| Formula | Space group | System | Functional | Average DOS within approximately ±0.2 eV of the Fermi level [states/eV per atom] |
|---|---|---|---|---|
| TiAlAs | Fdd2 | (010) surface, 6.7 Å film | PBE | 0.905 |
| C54 TiSi$_2$ (001) surface | Fddd | 4.2 Å thick layer | LDA | 0.789 |